We ran r2SCAN+D3(BJ) on SiH3BrClF (Pnma) and found that its formation energy is -0.63 eV per atom.

When Mo3Cu (Pm-3n) is calculated with PET-OMat-S (machine-learned potential), the formation energy is 0.19 eV per atom.

We ran DFT (r2SCAN) on GaFe (Pm-3m) (remark: doubtful: it relaxed to a cell whose proportions differ from the given one's by over 8%) and found that its formation energy is 0.03 eV per atom.

When Ag6InSn2 (C2/m) is calculated with rMS-RPBEl, the formation energy is 0.01 eV per atom.

We ran DFT (r2SCAN) on Sc3Ir2Ag3 (P-62m) and found that its formation energy is -0.58 eV per atom.

We ran DFT-PBEsol on BaPb4Se5 (Immm) and found that its formation energy is -0.84 eV per atom.

When CaAuCd3 (I4mm) is calculated with WC (remark: doubtful: it includes the strain energy of another functional's geometry), the formation energy is -0.36 eV per atom.

We ran DFT-PBEsol on YAg2Al2 (I4/mmm) and found that its formation energy is -0.33 eV per atom.

We ran WC on TaW4ZrN6 (P-6m2) (remark: doubtful: it includes the strain energy of another functional's geometry) and found that its formation energy is -0.91 eV per atom.

When C18H10I2N2 (P21/c) is calculated with DFT (LDA) (remark: doubtful: it includes the strain energy of another functional's geometry), the formation energy is -0.03 eV per atom.

We ran BEEF-vdW on MoCu5 (Cmmm) and found that its formation energy is 0.26 eV per atom.

We ran hybrid DFT (HSE06) on CuGeBiSe (R3m) (remark: doubtful: it includes the strain energy of another functional's geometry) and found that its formation energy is -0.11 eV per atom.

When Cs2RbIrO6 (Fm-3m) is calculated with DFT (LDA) (remark: doubtful: it includes the strain energy of another functional's geometry), the formation energy is -1.32 eV per atom.

We ran SevenNet-0 (machine-learned potential) on AgCu4NiSn2 (Pm) and found that its formation energy is -0.01 eV per atom.

We ran RPA@PBEsol on Ni2CoAl3 (P3m1) (remark: doubtful: it includes the strain energy of another functional's geometry) and found that its formation energy is -0.18 eV per atom.

We ran vdW-DF-C09 on ordered ZnPb2I5.5Br0.5 (Pm) (remark: doubtful: it includes the strain energy of another functional's geometry) and found that its formation energy is -1.00 eV per atom.